Computed values

r2SCAN meta-GGA gives an O atom (bonded to 1 In and 2 Ga; 2.57 Å from the defect) at interstitial H (charge -1; as H on metal; nearest metals Zn at 1.7 Å, Ga at 1.7 Å, Zn at 2.7 Å, Ga at 3.2 Å and Ga at 3.2 Å) in non-crystalline InGaZnO$_{4}$ (remark: such values missed their lab check; a learned potential made the glass; usually not the lowest form at this charge) a quadrupole coupling C_Q of ¹⁷O of 5.06 MHz and a field-gradient asymmetry η of 0.72.